Computed values

isolated neutral V–Zn diatomic system, lowest electronic state found, spin-unrestricted; scalar-relativistic r2SCAN; net unpaired electron count at an internuclear distance of 0.25 Å: 3; net unpaired electron count at an internuclear distance of 0.3 Å: 3; net unpaired electron count at an internuclear distance of 0.35 Å: 3; net unpaired electron count at an internuclear distance of 0.4 Å: 3; net unpaired electron count at an internuclear distance of 0.45 Å: 1; net unpaired electron count at an internuclear distance of 0.5 Å: 3
isolated neutral C–Cd diatomic system, lowest electronic state found, spin-unrestricted; scalar-relativistic r2SCAN; net unpaired electron count at an internuclear distance of 0.15 Å: 2; net unpaired electron count at an internuclear distance of 0.2 Å: 2; net unpaired electron count at an internuclear distance of 0.25 Å: 2; net unpaired electron count at an internuclear distance of 0.3 Å: 2; net unpaired electron count at an internuclear distance of 0.35 Å: 2; net unpaired electron count at an internuclear distance of 0.4 Å: 2
isolated neutral Mo–Bi diatomic system, lowest electronic state found, spin-unrestricted; scalar-relativistic Hartree-Fock (remark: unlike r2SCAN's); net unpaired electron count at an internuclear distance of 0.4 Å: 3; net unpaired electron count at an internuclear distance of 0.5 Å: 3; net unpaired electron count at an internuclear distance of 1.4 Å: 5; net unpaired electron count at an internuclear distance of 1.5 Å: 5; net unpaired electron count at an internuclear distance of 1.6 Å: 5; net unpaired electron count at an internuclear distance of 1.8 Å: 5
isolated neutral B–Cs diatomic system, lowest electronic state found, spin-unrestricted; scalar-relativistic r2SCAN (remark: the basis may hold a barely bound electron too tightly); net unpaired electron count at an internuclear distance of 0.15 Å: 0.00; net unpaired electron count at an internuclear distance of 0.45 Å: 2